Calculated properties

With HSE03, we obtain for a thin film exposing the (100) face of Pt₅Ag₆ (about 9 Å thick ({211} on the underlying cubic axes), with Pd for the outermost Pt) a density of electronic states g(E) within roughly 0.2 eV on either side of the Fermi level of 0.371 states/eV per atom. With HSE06, we obtain for LaPdGa₂Si(100) (Imm2) (8.4 Å film) a density of electronic states g(E) within roughly 0.2 eV on either side of the Fermi level of 0.372 states/eV per atom. Calculations on Nb₂CoSi₂(010) (C2/m) (3.7 Å film) with r²SCAN yield a density of electronic states g(E) within roughly 0.2 eV on either side of the Fermi level of 0.817 states/eV per atom. With vdW-DF3-opt1, we obtain for LaAl₂C₂(101̄1) (P3̄m1) (11.0 Å film) a density of electronic states g(E) within roughly 0.2 eV on either side of the Fermi level of 0.285 states/eV per atom. Calculations on MgZn₂Al₂(100) (I4/mmm) (5.8 Å film) with TM (remark: doubtful) yield a density of electronic states g(E) within roughly 0.2 eV on either side of the Fermi level of 0.495 states/eV per atom. Calculations on V₅Mo(100) (C2/m) (11.0 Å film) with HISS yield a density of electronic states g(E) within roughly 0.2 eV on either side of the Fermi level of 0.748 states/eV per atom. Calculations on the (010) facet of Mn₂B (dimanganese boride) (Fddd) (5.3 Å film) with r²SCAN (remark: doubtful) yield a density of electronic states g(E) within roughly 0.2 eV on either side of the Fermi level of 0.477 states/eV per atom, a DOS spin polarization near E_F of 4.84 % and a largest atomic spin magnetic moment of 3.621 μ_B. With r²SCAN, we obtain for the (311) surface of ScRh3 (Pm-3m) (7.0 Å film) a density of electronic states g(E) within roughly 0.2 eV on either side of the Fermi level of 0.992 states/eV per atom. Calculations on TaFeRhZn (F-43m) with rMS-RPBEl yield a density of electronic states g(E) within roughly 0.2 eV on either side of the Fermi level of 0.129 states/eV per atom. With MS-B86bl, we obtain for Ta₅Au(100) (Cmmm) (5.1 Å film) a density of electronic states g(E) within roughly 0.2 eV on either side of the Fermi level of 1.037 states/eV per atom. With rMS-RPBEl, we obtain for the (010) surface of La5Ag4 (C2/m) (8.0 Å film) a density of electronic states g(E) within roughly 0.2 eV on either side of the Fermi level of 1.126 states/eV per atom. With HSE06, we obtain for W₅Ag₃(010) (Immm) (11.3 Å film) a density of electronic states g(E) within roughly 0.2 eV on either side of the Fermi level of 0.662 states/eV per atom. Calculations on ZrAg₅(110) (P4/mmm) (4.1 Å film) with HISS (remark: doubtful) yield a density of electronic states g(E) within roughly 0.2 eV on either side of the Fermi level of 0.640 states/eV per atom. With r²SCAN, we obtain for a (10-10) film of K2AlF6 (about 10 Å thick (on the ordered crystal's own axes), with Cs for the outermost K) a density of electronic states g(E) within roughly 0.2 eV on either side of the Fermi level of 1.503 states/eV per atom. With N12, we obtain for Mg₅Pt₃(101) (I4/mcm) (4.7 Å film) (remark: doubtful) a density of electronic states g(E) within roughly 0.2 eV on either side of the Fermi level of 0.408 states/eV per atom. Calculations on La₃Sb₂S (P3̄m1) with r²SCAN yield a density of electronic states g(E) within roughly 0.2 eV on either side of the Fermi level of 0.363 states/eV per atom. With GAM, we obtain for Ca₃PdCu(010) (P2₁/m) (8.3 Å film) a density of electronic states g(E) within roughly 0.2 eV on either side of the Fermi level of 0.661 states/eV per atom. Calculations on Ag₂V₃S₆Se(101̄0) (P6̄2m) (14.1 Å film) with MS-PBEl yield a density of electronic states g(E) within roughly 0.2 eV on either side of the Fermi level of 0.261 states/eV per atom. Calculations on Ti₂MoGe₂ (P4/mbm) with r2SCAN+SOC yield a density of electronic states g(E) within roughly 0.2 eV on either side of the Fermi level of 0.354 states/eV per atom. With r2SCAN+SOC, we obtain for Mg₂TaPt₃ (P4/mmm) a density of electronic states g(E) within roughly 0.2 eV on either side of the Fermi level of 0.406 states/eV per atom. Calculations on PtNi₃Si₄(010) (P2₁/m) (8.5 Å film) with HSE06 yield a density of electronic states g(E) within roughly 0.2 eV on either side of the Fermi level of 0.214 states/eV per atom. With vdW-DF, we obtain for PtNi₂CuAl₄(110) (P4mm) (10.3 Å film) a density of electronic states g(E) within roughly 0.2 eV on either side of the Fermi level of 0.373 states/eV per atom. With r²SCAN, we obtain for La₄CuZn (P4/mmm) a density of electronic states g(E) within roughly 0.2 eV on either side of the Fermi level of 1.169 states/eV per atom. Calculations on W₄Mo₄Cr(010) (Fmmm) (4.7 Å film) with vdW-DF-C09 yield a density of electronic states g(E) within roughly 0.2 eV on either side of the Fermi level of 0.984 states/eV per atom. Calculations on the (100) surface of MgZrRh (P4/nmm) (13.0 Å film) with HSE06 yield a density of electronic states g(E) within roughly 0.2 eV on either side of the Fermi level of 0.420 states/eV per atom. Calculations on a thin film exposing the (001) face of Ni₄Au₂Sn₇ (about 8 Å thick (on the ordered crystal's own axes), with Si for the outermost Sn) with r²SCAN yield a density of electronic states g(E) within roughly 0.2 eV on either side of the Fermi level of 0.538 states/eV per atom. With HSE06, we obtain for Cs₂PdAuO₄(010) (Amm2) (5.2 Å film) a density of electronic states g(E) within roughly 0.2 eV on either side of the Fermi level of 0.268 states/eV per atom. Calculations on NaCl-type gadolinium monobismuthide with WC (remark: doubtful: the average over energy may be far from the value at the Fermi level itself, and can even change the other way) yield a density of electronic states g(E) within roughly 0.2 eV on either side of the Fermi level of 0.233 states/eV per atom and a DOS spin polarization near E_F of -26.96 %. Calculations on a thin film exposing the (010) face of Ga (elemental gallium) (about 12 Å thick, with In for the outermost Ga) with optPBE-vdW (remark: doubtful) yield a density of electronic states g(E) within roughly 0.2 eV on either side of the Fermi level of 0.406 states/eV per atom. Calculations on the (11-20) surface of CaPtAs (P-6m2) (8.4 Å film) with SG4 yield a density of electronic states g(E) within roughly 0.2 eV on either side of the Fermi level of 0.508 states/eV per atom. With vdW-DF3-opt2, we obtain for TiNb₅Mo₆(001) (Immm) (13.5 Å film) a density of electronic states g(E) within roughly 0.2 eV on either side of the Fermi level of 0.969 states/eV per atom. Calculations on the (110) surface of MoPt2Ag (P4/mmm) (5.9 Å film) with HSE06 yield a density of electronic states g(E) within roughly 0.2 eV on either side of the Fermi level of 0.421 states/eV per atom.